First-principles data

Crystal	Space group	Theory	ΔEf [eV atom⁻¹]
monoclinic Li5Mo7N12	C2/m, No. 12	r2SCAN	-0.74